DFT results

Crystal; Space group; Functional; Result
Au7CdInGa2; No. 5; GGA-PBEsol; "In–neighbour distance averaged over the 8 closest atoms 3.001 angstrom; Cd–neighbour distance averaged over the 8 closest atoms 2.927 angstrom"
Mg3Y3Hg3Tl2In; No. 44; GGA-PBEsol; In–neighbour distance averaged over the 8 closest atoms 3.112 angstrom